[GGA-PBEsol] TaSTe (F-43m) (remark: doubtful): density of states within about 0.4 eV of the Fermi level = 0.644 states/eV per atom
[GGA-PBEsol] W₃TlO₉ (P6mm), -3.6% (101̄0) biaxial strain, out-of-plane dimension fixed: density of states within about 0.4 eV of the Fermi level = 0.136 states/eV per atom
[DFT-LDA] LiMn₂S₄ (Fd3̄m) (remark: doubtful): density of states within about 0.4 eV of the Fermi level = 0.487 states/eV per atom, spin polarisation near the Fermi level = -82.99 %
[r²SCAN] Th2AlH4 (I4/mcm): density of states within about 0.4 eV of the Fermi level = 0.252 states/eV per atom, shear modulus (Hill average) = 68.07 GPa, Young's modulus (Hill average) = 166.8 GPa, elastic constant C11 = 182.7 GPa, elastic constant C12 = 60.61 GPa, elastic constant C13 = 51.96 GPa
[GGA-PBEsol] HfZr₂NbO₈ (Pmm2), [100] axis strained uniaxially by +1.5% (remark: doubtful): density of states within about 0.4 eV of the Fermi level = 0.256 states/eV per atom
[r²SCAN] ReMoO₆ (Cmmm), biaxially strained by +1.5% in the (100) plane (remark: doubtful): density of states within about 0.4 eV of the Fermi level = 0.218 states/eV per atom
[GGA-PBEsol] WCrO6 (P4cc), at 2.5 GPa (remark: doubtful): density of states within about 0.4 eV of the Fermi level = 0.091 states/eV per atom
[DFT-LDA] Y₂CoZn₄Pb₄ (Pmm2), biaxially strained by +1% in the (010) plane: density of states within about 0.4 eV of the Fermi level = 0.507 states/eV per atom
[GGA-PBE] Rh3Te8 (R-3): density of states within about 0.4 eV of the Fermi level = 0.340 states/eV per atom
[GGA-PBE] Mo₉PtCoCu (P4mm): density of states within about 0.4 eV of the Fermi level = 0.848 states/eV per atom, spin polarisation near the Fermi level = -3.58 %, largest spin moment on one atom = 0.493 μB
[AM05] Y₃Pd₄ (R3̄): density of states within about 0.4 eV of the Fermi level = 0.529 states/eV per atom
[GGA-PBEsol] CrZr₄NbN₆ (P3̄m1), in the CrTi₄NbN₆ lattice: density of states within about 0.4 eV of the Fermi level = 0.306 states/eV per atom, spin polarisation near the Fermi level = 0.61 %, largest spin moment on one atom = 1.677 μB
[GGA-PBEsol] C14 TaMn₂, biaxially strained by +1.6% in the (0001) plane: density of states within about 0.4 eV of the Fermi level = 1.454 states/eV per atom, energy relative to the unstrained cell = 8.819 meV/atom, mean in-plane stress, positive in tension = 7.031 GPa
[GGA-PBE] Hf₃SnSe₈ (P3̄m1), in the Hf₃SnS₈ lattice: density of states within about 0.4 eV of the Fermi level = 0.148 states/eV per atom
[rev-vdW-DF2] Ge₂Sc₄Se₃Te₅ (R3m): density of states within about 0.4 eV of the Fermi level = 0.227 states/eV per atom
[GGA-PBE] orthorhombic nickel germanide (Pnma): density of states within about 0.4 eV of the Fermi level = 0.342 states/eV per atom